Crystal, Symmetry, Theory, Remark, Energy relative to the composition-weighted average of Ti2RuFe2IrGa2 and Ti2RuFe2IrZn2 in their P-4m2 forms [meV per atom]
Ti4Ru2Fe4Ir2ZnGa3, Fmm2, r2SCAN, doubtful: it includes the strain energy of another functional's geometry, 3.089